With RPBE, we obtain for Pb3 Zn1 [Pm$\bar{3}$m] (remark: doubtful: the cell and its end members may not have kept one structure) an enthalpy of mixing ΔH$_{mix}$ with respect to pure Fm$\bar{3}$m lead and Fm$\bar{3}$m zinc of 144.7 meV atom⁻¹.